DFT results

formula; space group; functional; remark; energy of mixing from CuFeCoGe2 and CuFeCoSn2 in the Pmma structure [meV/atom]
orthorhombic Sn₃Co₂Fe₂Cu₂Ge; Pmm2; AM05; doubtful: it includes the strain energy of another functional's geometry; 19.84
orthorhombic SnCoFeCuGe; Pmma; r2SCAN; doubtful: the cell and its end members may not have kept one structure; -9.137